Simulation summary

- tausonite (O<sub>3</sub>SrTi), Ni at the Sr position (NiSr): DD-RSH-CAM (remark: this method missed its lab check on levels) zero-phonon energy for electron capture at a centre of charge +1 3.25 eV, structural relaxation energy after a defect of charge +1 captures an electron 1.18 eV, mean energy of the phonons coupled to electron capture by a center of charge +1 69 meV, classical energy barrier to non-radiative electron capture by the defect in charge state +1 0.90 eV, PL band maximum ħω_max for radiative capture of a CBM electron in charge state +1 2.07 eV, photoluminescence linewidth at 300 K for recombination of a conduction-band electron with the defect in charge state +1 0.72 eV
- TiCl<sub>3</sub>(NCO)⁻(g) → TiCl<sub>2</sub>(NCO)⁻(g) + Cl(g): ωB97M-V//ωB97X-D3(BJ) (remark: not checked against measurements; far from the other functionals) ΔE of dissociation at 0 K 4.59 eV
- YAG (Al<sub>5</sub>O<sub>12</sub>Y<sub>3</sub>) in Ia-3d, B at the Al position (BAl), 24d site, 4-fold O coordination, mean distance 1.77 Å: HSE06 hybrid DFT shortest B–O separation, defect charge +2 1.40 angstrom, Δr(B) from the lattice site, q = +2 0.42 angstrom, shortest B–O separation, defect charge +1 1.48 angstrom, Δr(B) from the lattice site, q = +1 0.19 angstrom
- N on O's site in amorphous In-Ga-Zn oxide (In:Ga:Zn = 3:2:1), at an O site originally bonded to Ga at 1.87 Å, Zn at 2.04 Å, Zn at 2.09 Å, In at 2.10 Å: r2SCAN meta-GGA (remark: a learned potential made the glass; not checked against measurements, and a related check on crystals missed; the RPA puts such levels lower in energy; one site in one model; includes a lasting rearrangement of the glass) (+1/-1) defect level below the bottom of the conduction band 0.91 eV
- pristine am-InGaZnO<sub>4</sub> surface, surface In atom (bonded to 4 O, and to Cl of the adsorbate; 1.1 Å below the adsorbate-free surface's top heavy atom) beside intact adsorbed GaCl3, coverage = 0.86/nm2: HSE06 ΔSCF on r2SCAN+rVV10 geometries (remark: its lab check passed, but had no case like this; one small patch, and a learned potential made the glass; partly dissociated, with a bond stretched by over 18%; its calibration, in a metal, may not carry over) In 3d5/2 BE (vs. E<sub>vac</sub> of the adsorbate-free surface, one-point calibration to experiment) 450.55 eV
- gaseous SbH2F⁺, doublet, rearranged, cation of: fluorodihydridoantimony: ωB97X-D3(BJ) Sb-H distance (min.) 2.312 angstrom, Sb–F distance 1.857 angstrom
- cleavage of the AsHI–H bond in gas-phase AsH<sub>2</sub>I: B2GP-PLYP-D3(BJ)//ωB97X-D3(BJ) (remark: not checked against measurements) bond dissociation energy at 0 K 2.83 eV
- Nb-site Ta at the (11-20) 180° domain boundary in R3c LiNbO<sub>3</sub>, wall of Y type, charge 0, defect at (0, 0, 0) in the non-polar parent phase's rhombohedral cell, coverage of one defect per 82 Å² of wall: HSE06 on r2SCAN+rVV10 geometries (remark: not checked against measurements) easier-direction activation barrier for a domain-wall step across the defect 0.174 eV, migration barrier for the domain-wall step through the defect, harder direction 0.175 eV, overall activation energy for the domain wall to cross the defect, easier direction 0.265 eV, overall energy barrier for the domain wall to pass the defect, harder direction 0.265 eV, domain-wall motion barrier without the defect, for the same wall area 0.219 eV
- Ge replacing one Sn atom in isolated 1L puckered SnSe: r2SCAN+rVV10+SOC (remark: an unsure charge correction; such values missed their lab check) (+2/0) defect level above the top of the valence band -0.45 eV, (+2/0) defect level below the bottom of the conduction band 1.75 eV, absolute (+2/0) transition level (vacuum level = 0) -5.09 eV
- Al<sub>3</sub>Ta in I4/mmm, random vacancies on the Ta sublattice, DO22 structure, 6.2 defects/100 lattice sites = 25% of Ta positions, stationary atoms, avg. over all directions: PBEsol + Kubo-Greenwood (remark: not checked against measurements; the true value may be far higher, owing to localization; the host has few or slow carriers, so it may be off severalfold; spin-orbit coupling, which is left out, would probably raise it) residual electrical resistivity 290 μΩ-cm, residual electrical resistivity normalized by defect concentration 46 μΩ cm per % of sites
- clean GaN(10-10) slab, Cl atom (in Cl2MoO2; bonded to Mo) of reacted MoO2Cl2 (split into ClMoO2 (on Ga and N) and Cl (on Ga)), coverage = 1.01/nm2: r2SCAN ΔSCF on r2SCAN+rVV10 geometries (remark: not checked against measurements; other products may be lower) ΔBE_initial(Cl 2p3/2) vs. Cl bonded to Mo in MoO<sub>2</sub>Cl<sub>2</sub>(g) -0.81 eV
- Hf(NEtMe)4 adsorbed on fluorinated monoclinic HfO2(-111), with 18.3 F per nm², adsorbed as the whole molecule, 0.76 per square nanometre: r2SCAN+rVV10 (remark: the surface is metastable, as it has a lower form; a bond of the surface opens) min. d(Hf–F), adsorbate Hf to surface F 2.38 angstrom, min. d(N–Hf), adsorbate N to surface Hf 2.12 angstrom, largest Δd(Hf-N) on adsorption 0.332 angstrom, largest Δd(C-N) on adsorption 0.029 angstrom, largest Δd(C-H) on adsorption -0.012 angstrom
- bare monoclinic WO3(001), ordered monolayer of the carboxylic acid C3H6O2 (R-COOH → RCOO* + H*, R = ethyl, H* on a surface anion), 1.84 molecules per nm², 1 per cell: r2SCAN+rVV10 on rev-vdW-DF2 geometries (remark: not checked against measurements; protons moved, so the layer isn't quite the equation's product) reaction energy per molecule relative to the uncoated surface and gas-phase molecules (negative = favorable) -1.48 eV
- aqueous conversion of [Ni(NH3)4(H2O)2]²⁺ (octahedral, triplet) to [Ni(NH3)4(H2O)]²⁺ (square pyramidal, triplet), any H2O consumed or released counted as liquid water: PBE0-D3(BJ)/SMD//B3LYP-D4 with no outer waters (remark: not checked against measurements) standard Gibbs energy change (ΔG°, 25 °C) 11.2 kJ/mol
- gaseous TiClI, name: chloroiodotitanium: PBE0-D3(BJ)//ωB97X-D3(BJ) (remark: not checked against measurements) adiabatic ionisation potential (AIP) 7.92 eV
- reaction IrCp(CO)2(g) + 29/2 H2O2(g) → Ir(s) + 7 CO2(g) + 17 H2O(g): r2SCAN+rVV10//rev-vdW-DF2 (remark: this method missed its lab check, putting depositions too far uphill) reaction energy from total electronic energies -47.99 eV, free energy change of the reaction at 200 °C, 1 bar of each gas -53.47 eV, free energy change of the reaction at 300 °C, 1 bar of each gas -54.56 eV, free energy change of the reaction at 400 °C, 1 bar of each gas -55.62 eV
- MoF<sub>6</sub> on the (111) surface of molybdenum: rev-vdW-DF2 minimum bond length from adsorbed-species fluorine to surface molybdenum 2.08 angstrom, maximum Mo–F bond distance in the adsorbate 2.08 angstrom
- hydrolytic scission by liquid water of the silicon–oxygen bond in SiF<sub>3</sub>-OPO(OH)<sub>2</sub> (a cluster representing phosphorus-doped silica glass), 3 additional explicit water molecules, pure water, associative mechanism: ωB97M-V/SMD//B3LYP-D4 (remark: this method missed its lab check) electronic energy of the exit-channel complex relative to the separated-reactant asymptote -81.0 kJ/mol
- α-cristobalite SiO<sub>2</sub>(101) terminated by 4.9 non-geminal single silanol groups per nm², reaction O-Sn(NMe2)3* + OH → O-Sn(NMe2)2(NMeCH2)* + H2O (hydrogen abstraction by a radical; following O-H* + Sn(NMe2)4 → O-Sn(NMe2)3* + HNMe2; the grafted Sn is bonded to one O of the surface), A = 1.63 nm² per surface cell: ωB97M-V//r2SCAN+rVV10 (remark: not checked against measurements) reaction energy with both reactants and products at infinite separation -1.22 eV, best-site reaction energy including product desorption, from separated reactants to separated products (best of the sites found) -1.47 eV, energy of reaction from isolated reactants to adsorbed products, before any product desorbs -1.71 eV, desorption energy of the gaseous product 0.49 eV
- MeSH adsorbed on bare θ-TaN(0001), ending in Ta, adsorbed as the whole molecule, 1.12 per square nanometre: rev-vdW-DF2 (remark: the same calculation in r2SCAN+rVV10 missed its lab check; the surface is metastable, as it has a lower form; at best metastable, as a reacted form is lower in r2SCAN+rVV10) E<sub>ads</sub> (negative for stable adsorption) -2.04 eV
- the gas-phase dissociative electron attachment e⁻ + GeMe3(SiH3) → GeMe3 + SiH3⁻: ωB97M-V//ωB97X-D3(BJ) (remark: not checked against measurements) thermochemical onset at 0 K 1.71 eV
- fcc Rh asymmetric Σ75 grain boundary (3 -4 0)/(2 -11 10) (52.2°) with interstitial C, site no. 17 of 141 in order of increasing energy from a machine-learning potential, 0.92 solutes per nm²: r2SCAN meta-GGA (remark: not checked against measurements) segregation energy relative to the most stable bulk Rh site (negative = bound) -0.61 eV
- α-Al2O3 in R-3c, Sb on Al's site, net spin 1 μB at charge +1 and 0 μB at charge 0: HISS (remark: one charge is never the lowest (negative U); such values missed their lab check) relaxation energy in charge state +1, from the equilibrium geometry of charge state 0 1.57 eV, mean number of phonons emitted (Huang–Rhys factor) on relaxing in charge state +1 from the charge 0 geometry 26, effective phonon energy ħΩ in charge state +1, along the +1/0 configuration coordinate 51 meV, relaxation energy in charge state 0, from the equilibrium geometry of charge state +1 1.71 eV, mean number of phonons emitted (Huang–Rhys factor) on relaxing in charge state 0 from the charge +1 geometry 30, effective phonon energy ħΩ in charge state 0, along the +1/0 configuration coordinate 51 meV
- cleavage of the ZrH<sub>2</sub>F–F bond in gas-phase ZrH<sub>2</sub>F<sub>2</sub>: CCSD(T)//ωB97X-D3(BJ) (remark: not checked against measurements) bond dissociation energy at 0 K 6.97 eV
- Si segregant at the N-terminated Ru(0001)/TiN(111) coincidence interface, solute occupying the most compressed Ru site, one per 1.01 nm², surface cells matched 16:13, rotated by 13.9°, TiN strained 0.3% and 0.3%: r2SCAN meta-GGA (remark: not checked against measurements; an idealized interface, with no sites tried inside the TiN) solute segregation energy, referenced to a substitutional site in bulk Ru (negative values favour segregation) 0.10 eV
- free-standing graphene sheet with a six-atom vacancy (one ring), N substituted at its 6 edge sites and one H<sub>2</sub> molecule on top: transition-state theory on r2SCAN+rVV10 (remark: not checked against measurements; the molecule can also react with the sheet; rough, by a factor of ten or more; no tunnelling) log10(rate/s⁻¹) for single-pore barrier crossing from the gas (p = 1 bar, T = 25 °C) 4.8, log10 of the pre-exponential factor in s⁻¹ for permeation per pore from the gas at 1 bar and 25 °C 6.6, log10(rate/s⁻¹) for single-pore barrier crossing from the gas (p = 1 bar, T = 400 °C) 6.6, log10 of the pre-exponential factor in s⁻¹ for permeation per pore from the gas at 1 bar and 400 °C 7.3
- w-AlN, Si at the N position (SiN), spin state with total moment 1 μB for defect charge +4 and 2 μB for defect charge +3: r2SCAN meta-GGA (remark: it has rearranged away from the named sites; one charge is never the lowest (negative U); an unsure charge correction) configuration coordinate displacement ΔQ for the +4/+3 transition 4.63 amu^½ Å, largest single-atom relaxation between charge states +4 and +3 0.71 angstrom
- In-Zn-O in the amorphous phase (In:Zn at. ratio 1:5), Zn atom (bonded to 4 O; 3.83 Å from the defect) at an O vacancy (charge 0; the missing O was bonded to 4 Zn; nearest metals Zn at 1.4 Å, Zn at 1.7 Å, Zn at 2.1 Å, Zn at 2.5 Å and Zn at 3.6 Å): r2SCAN meta-GGA (remark: not checked against measurements; a learned potential made the glass; with the core hole its sign may differ) initial-state Zn 1s core-level binding energy shift relative to the Zn average in the defect-free film 1.09 eV, Zn 1s binding energy shift in the initial-state approximation, relative to the same atom without the defect 0.14 eV
- rs-GaN with 6.25% Si and 2.08% charge-compensating vacancies on the cation sites, zero external stress, random alloy modelled by one Ga<sub>44</sub>Si<sub>3</sub>N<sub>48</sub> SQS: r2SCAN meta-GGA (remark: the same calculation in r2SCAN+rVV10 missed its lab check) energy relative to the wurtzite phase 889.0 meV per formula unit
- the gas-phase ion-pair formation e⁻ + WCl5 → WCl4⁺ + Cl⁻ + e⁻: B2GP-PLYP-D3(BJ)//ωB97X-D3(BJ) (remark: not checked against measurements) thermochemical onset at 0 K 7.35 eV
- La<sub>7</sub>Ni<sub>3</sub> in P6<sub>3</sub>mc, r2SCAN-relaxed structure: r2SCAN meta-GGA average Fermi velocity 2.12 ×10⁵ m/s
- amorphous In-Ga-Zn oxide (In:Ga:Zn = 1:3:2), O atom (bonded to 2 Ga and 1 Zn at 1.82 to 1.94 Å), defect-free, quenched sample 1: LAK on r2SCAN geometries (remark: such values missed their lab check; a learned potential made the glass) ¹⁷O C_Q 4.08 MHz